| compound | space group | system | method | volume per atom [A^3/atom] |
|---|---|---|---|---|
| cubic Fe7Ni | Im-3m, No. 229 | -1.5% uniaxial strain along [110] | EAM (force field) | 11.6 |
| orthorhombic Fe4Co | Fmmm, No. 69 | +1% biaxial strain in the (001) plane | PBEsol | 11.1 |
| trigonal SnGeSi | P-3m1, No. 164 | -1.5% uniaxial strain along [11-20] | PBEsol | 25.2 |
| Pb3NiTe4 | R3m | - | rev-vdW-DF2 | 31.1 |
| rhombohedral PtPd4 | R-3m, No. 166 | -1% uniaxial strain along [0001] | PET-OMat-S (machine-learned potential) | 15.3 |
| ZrSe2 | P42/nmc | - | GFN1-xTB (tight binding) | 23.8 |
| orthorhombic HfTiO4 (hafnium titanate) | Pmmn, No. 59 | at 8 GPa | PBEsol | 9.9 |
| cubic Cs4SnS4 | P-43m, No. 215 | -0.75% uniaxial strain along [110] | PET-MAD-S 1.6 (machine-learned potential) | 38.2 |